DFT results

Formula & Space group & System & Functional & Remark & Result \\
\hline
hexagonal NbSe (niobium monoselenide) & P-6m2, No. 187 & constrained to the NbS lattice & hybrid DFT (HSE06) & - & calculated VBM–CBM gap 0.0 eV \\
orthorhombic ordered In0.25Ga0.5Al0.25Sb & Amm2, No. 38 & biaxial ε∥ = -1%, (100) plane & hybrid DFT (HSE06) & - & V/N 30 Å³/atom \\
orthorhombic Al2NP & Pmn2_1, No. 31 & - & DFT (PBEsol) & - & calculated minimum direct band gap 0.148 eV \\
monoclinic CsSnH2Br & Cm, No. 8 & - & DFT (r2SCAN) & - & static εr 11 \\
orthorhombic WTiSi & Pmmn, No. 59 & - & SCAN & - & V/N 15 Å³/atom \\
Rb2NaCaF6 & Fm-3m & at 9 GPa & hybrid DFT (HSE06) & doubtful: a missing or small moment may come from starting with too little spin, or none & density of states within about 0.2 eV of the Fermi energy 1.244 states/eV per atom \\
CsSiSe3 & P-1 & - & DFT (PBEsol) & - & static εr 12 \\
monoclinic ordered BaZn1.5Cd0.5O3 & C2, No. 5 & - & hybrid DFT (HSE06) & doubtful: it includes the strain energy of another functional's geometry & ΔH_mix relative to BaZn2O3 (Immm) and BaCd2O3 (Immm) 17.10 meV per atom \\
trigonal Fe2Zn2Ge & P-3m1, No. 164 & - & AM05 & - & calculated VBM–CBM gap 0.0 eV \\
monoclinic ZrTaSn2S8 & C2/m, No. 12 & - & hybrid DFT (HSE06) & - & enthalpy of formation -0.9 eV per atom \\
FrCsAg2Te2 & P-3m1 & - & DFT (r2SCAN) & - & orientationally averaged effective hole mass (harmonic average) 0.186 m_0 \\
rhombohedral Ni4Au & R-3m, No. 166 & - & HSEsol & doubtful: the cell isn't fully relaxed & total magnetic moment per atom 0.7 μB per atom \\
cubic Zn2Si & Fm-3m, No. 225 & - & DFT (LDA) & - & C44 31.01 GPa; VRH Poisson's ratio 0.379; longitudinal wave velocity of the polycrystalline aggregate 4.690 km s⁻¹; polycrystalline shear wave velocity 2.072 km s⁻¹; Debye characteristic temperature from elastic data 277.4 K \\
PtCoO2 delafossite & - & - & OFR2 & doubtful: the average over energy may be far from the value at the Fermi level itself, and can even change the other way & density of states within about 0.2 eV of the Fermi energy 0.165 states/eV per atom \\
rhombohedral MoBr6 & R-3, No. 148 & under an applied pressure of 8 GPa & r2SCAN+rVV10 & - & frequency of the lowest Γ-point optical mode (negative values denote imaginary frequencies) 78.05 cm⁻¹ \\
GeSi7 & P3m1 & -1% biaxial strain in the (10-10) plane & r2SCANh & - & calculated VBM–CBM gap 0.9 eV \\
rhombohedral In2Ga2P3Bi & R3m, No. 160 & - & SG4 & - & V/N 25 Å³/atom \\
hexagonal V4AlC2P & P-6m2, No. 187 & - & DFT (PBEsol) & - & electron-phonon resistivity at 300 K 16 micro-ohm cm \\
tetragonal LaPtSi3 & I4mm, No. 107 & - & PET-OMAD-S (machine-learned potential) & - & enthalpy of formation -0.9 eV per atom \\
Sr2Mg2SiGe & Pmc21 & - & PBE0 & - & V/N 26 Å³/atom \\
orthorhombic CuZn2Al & Pmmn, No. 59 & - & SG4 & - & enthalpy of formation -0.1 eV per atom \\
Rb4Li2BiSb & Amm2 & -1.5% uniaxial strain along [001] & evGW0@PBEsol & - & calculated VBM–CBM gap 1.2 eV \\
LuZrN2 & R-3m & - & rev-vdW-DF2 & - & enthalpy of formation -2.1 eV per atom \\
tetragonal RbLi2SeCl & I4mm, No. 107 & - & DFT (LDA) & - & enthalpy of formation -1.6 eV per atom \\